Computed values

r2SCAN meta-GGA gives Ca3Ag2Al7 in R-3m a field gradient Vzz (Ag) of -3.99 ×10²¹ V/m² and a field gradient's asymmetry (Ag) of 0.00.

r2SCAN meta-GGA predicts that CaYNi8C2 in P6/mmm has a field gradient Vzz (C) of -0.06 ×10²¹ V/m² and a field gradient's asymmetry (C) of 0.00.